r2SCAN+U shifted to the HSE06 gap predicts that MgVF6 in C2/m has an onset of direct absorption at 1 per μm of 3.34 eV, a calculated onset above band gap of 0.04 eV, an onset of direct absorption at 10 per μm of 6.20 eV, a direct absorption at 589 nm of 0.00 per μm and an efficiency of an ideal solar cell 0.5 μm thick by direct absorption of 1.0 %.

r2SCAN+rVV10 shifted to the HSE06 gap predicts that LiCaBiCl₆ in P3̄1c has an onset of direct absorption at 1 per μm of 5.06 eV, a calculated onset above band gap of 0.00 eV, an onset of direct absorption at 10 per μm of 5.14 eV, a direct absorption at 589 nm of 0.00 per μm and an efficiency of an ideal solar cell 0.5 μm thick by direct absorption of 0.0 %.

r2SCAN+rVV10 shifted to the HSE06 gap predicts that Tl4Nb2O7 in P-3m1 has an onset of direct absorption at 1 per μm of 3.93 eV, a calculated onset above band gap of 0.89 eV, an onset of direct absorption at 10 per μm of 4.20 eV, a direct absorption at 589 nm of 0.00 per μm and an efficiency of an ideal solar cell 0.5 μm thick by direct absorption of 0.3 %.

r2SCAN shifted to the HSE06 gap predicts that SrB₄Se₇ in Pmn2₁ has an onset of direct absorption at 1 per μm of 3.40 eV, a calculated onset above band gap of 0.24 eV, an onset of direct absorption at 10 per μm of 3.73 eV, a direct absorption at 589 nm of 0.00 per μm and an efficiency of an ideal solar cell 0.5 μm thick by direct absorption of 1.9 %.

r2SCAN+rVV10 shifted to the HSE06 gap predicts that C17H13ClO2 in P21 has an onset of direct absorption at 1 per μm of 4.25 eV, a calculated onset above band gap of 0.05 eV, an onset of direct absorption at 10 per μm of 4.26 eV, a direct absorption at 589 nm of 0.00 per μm and an efficiency of an ideal solar cell 0.5 μm thick by direct absorption of 0.0 %.

r2SCAN shifted to the HSE06 gap predicts that SrIn₂SnO₆ in R3̄ has an onset of direct absorption at 1 per μm of 4.35 eV, a calculated onset above band gap of 0.44 eV, an onset of direct absorption at 10 per μm of 4.84 eV, a direct absorption at 589 nm of 0.00 per μm and an efficiency of an ideal solar cell 0.5 μm thick by direct absorption of 0.0 %.

r2SCAN+rVV10 shifted to the HSE06 gap gives C2H8Br3CdN in P21/c an onset of direct absorption at 1 per μm of 5.01 eV, a calculated onset above band gap of 0.34 eV, an onset of direct absorption at 10 per μm of 5.24 eV, a direct absorption at 589 nm of 0.00 per μm and an efficiency of an ideal solar cell 0.5 μm thick by direct absorption of 0.0 %.

r2SCAN+U+rVV10 shifted to the HSE06 gap gives RbInCrCl₆ in C2 an onset of direct absorption at 1 per μm of 3.04 eV, a calculated onset above band gap of 0.02 eV, an onset of direct absorption at 10 per μm of 4.75 eV, a direct absorption at 589 nm of 0.00 per μm and an efficiency of an ideal solar cell 0.5 μm thick by direct absorption of 0.7 %.